Computed values

r²SCAN gives Cd diffusion via vacancies in cubic NiAl [Pm-3m, cubic] (substituting for Al, as a complex with a vacant Al site) (remark: not checked against measurements; an upper bound; activation energies built on it missed their lab check) a migration energy for three-dimensional diffusion of 2.24 eV and a peak energy of the highest impurity–vacancy exchange step, measured from the most strongly bound impurity–vacancy pair of 1.82 eV.
HSE06 gives interstitial O in amorphous InGaZnO4 (cooled at 3 K/ps) (at a site where it rests at charge 0 as a peroxide ion, with O bonded to Ga at 2.01 Å, In at 2.19 Å, In at 2.30 Å, and O bonded to Zn at 1.96 Å, In at 2.42 Å, Fermi level at the conduction band minimum, against ½O2) (remark: a learned potential made the glass; not checked against measurements, and a related check on crystals missed; a single hole may be bound too weakly; one site in one model) an E$_{f}$ (q = -1) of 0.47 eV.
LAK on r²SCAN geometries gives an O atom (bonded to 2 In and 2 Zn; 3.37 Å from the defect) at interstitial H (charge +1; as a hydroxyl; nearest metals Ga at 2.4 Å, Zn at 2.4 Å, Zn at 2.7 Å, In at 3.0 Å and In at 3.2 Å) in amorphous multicomponent oxide with In, Ga and Zn cations in a mole ratio of 3:1:1 (remark: such values missed their lab check; a learned potential made the glass) an oxygen-17 quadrupolar coupling C_Q of 1.42 MHz.
transition-state theory on PBEsol predicts that a single Pt adatom on Rh(111) under 3% of biaxial tension (remark: not checked against measurements) has a site-to-site jump frequency per path along the easiest direction at 25 °C of 5.7e+09 s⁻¹, a site-to-site jump frequency per path along the easiest direction at 100 °C of 1.8e+10 s⁻¹ and a site-to-site jump frequency per path along the easiest direction at 250 °C of 6.8e+10 s⁻¹.
r²SCAN+rVV10 gives one H2O molecule in amorphous SiCN:H with a hydrogen content of 21 at.% (simulation cell Si$_{46}$N$_{32}$C$_{26}$H$_{28}$) (at one cell's bottleneck, in a ring of 8 Si, 4 C and 4 N atoms, centred 1.68 Å from the nearest atom of the undisturbed glass, closest contact H to N 1.52 Å, at the transition state) (remark: the glass is a bond-switching model; for the intact gas, which may also react with the glass) an ω$_{harm}$ of the guest (highest mode, fixed host) of 3770 1/cm, a 2nd highest harmonic frequency of the guest (host atoms fixed) of 2880 1/cm, a 3rd highest harmonic frequency of the guest (host atoms fixed) of 1540 1/cm, a 4th highest harmonic vibrational wavenumber of the guest in the rigid glass of 990 1/cm, a 5th highest harmonic vibrational wavenumber of the guest in the rigid glass of 710 1/cm and a 6th highest harmonic vibrational wavenumber of the guest in the rigid glass of 410 1/cm.
PBEsol ΔSCF on r²SCAN+rVV10 geometries gives an N atom (bonded to 2 C and Hf) of intact adsorbed HfCp(NMe2)3 on bare β-Si$_{3}$N$_{4}$ (0001) surface (adsorbate coverage of 0.67 per nm²) (remark: its lab check passed, but had no case like this; the surface is metastable, as it has a lower form; partly dissociated, with a bond stretched by over 18%; at best metastable, as a reacted form is lower) a N 1s binding energy (referenced to the vacuum level of the adsorbate-free surface, calibrated to one measured line) of 403.44 eV and a binding energy offset of the nitrogen 1s photoemission peak from the substrate's own peak of 0.62 eV.
HSE06-D3(BJ)//r²SCAN+rVV10 gives the ligand transfer F* + AlCl(CH3)2 → Cl* + AlF(CH3)2, which hands Cl to a top Li atom (originally bonded to 5 F) on LiF(100) (1.18 nm² surface cell) (remark: r2SCAN+rVV10 missed its lab check on barriers; no saddle was found) an energy barrier from the adsorbed state of 1.60 eV.
PBEsol + non-self-consistent spin-orbit coupling on rescaled r²SCAN geometries gives a freestanding 4.91 nm thick membrane with (110) surface orientation, made of cubic Mo [Im-3m, cubic] (number of atomic layers: 22, T: 300 K, transport axis: [001]) (remark: not checked against measurements) a ballistic conductance per unit width for a Fermi level shift of -0.2 eV of 77.1 G₀/nm, a ballistic conductance per unit width for a Fermi level shift of -0.1 eV of 77.2 G₀/nm, a ballistic conductance per unit width for a Fermi level shift of +0.1 eV of 82.6 G₀/nm and a ballistic conductance per unit width for a Fermi level shift of +0.2 eV of 90.5 G₀/nm.
r²SCAN+rVV10//rev-vdW-DF2 predicts that the reaction BH3* → BH2* + H* on Ir(111) precovered with 1.9 hfac per nm² (1.61 nm² cell, hfac: hexafluoroacetylacetonate) (remark: the same calculation in rev-vdW-DF2 missed its lab check on clean surfaces' barriers; any barrier to entering the layer is left out; no saddle was found on the path) has an energy of the highest point on the proposed path relative to the gas-phase reactant of -2.93 eV.
ωB97M-V//r²SCAN+rVV10 gives the reaction O-H* + Cu(hfac)2 → O-Cu(hfac)* + Hhfac (first ligand exchange) on hydroxylated alpha-Al$_{2}$O$_{3}$ (0001) surface with 15.3 bridging OH groups per square nanometre (1.37 nm² surface cell) (remark: r2SCAN+rVV10 missed its lab check on barriers; crowded by its periodic images) an energy barrier measured from the adsorbed state of 1.28 eV, an E$_{TS}$ relative to separated reactants of -0.85 eV and a ΔE‡_rev (adsorbed products) of 0.10 eV.
PBEsol ΔSCF on r²SCAN+rVV10 geometries predicts that a surface Zr atom (bonded to H and 6 O; 1.3 Å below the adsorbate-free surface's top heavy atom) beside the adsorbed product of the step O-Zr(C5H5)(NMe2)2* → O-ZrH(C5H5)(NMe2)* + MeN=CH2 (earlier: ZrCp(NMe2)3 binds at O-H and loses NMe2 as HNMe2) on hydroxylated monoclinic ZrO$_{2}$ (-111) facet with 4.5 μ-OH groups per nm² (adsorbate coverage of 0.75 per nm²) (remark: its lab check passed, but had no case like this; its calibration, in a metal, may not carry over; the product may have lower forms; less sure for a transition metal in a compound) has a Zr 3d5/2 binding energy (referenced to the vacuum level of the adsorbate-free surface, calibrated to one measured line) of 185.80 eV.
HSE06 gives W on Ga's site with added H near the interface of amorphous Al2O3 on β-Ga2O3(-201) (depth 0.3 Å in β-Ga$_{2}$O$_{3}$ (from interface 1)) (remark: one site in one model; its depth differs with its charge) a net magnetic moment (spin only) in charge state -2 of 0.00 Bohr magnetons.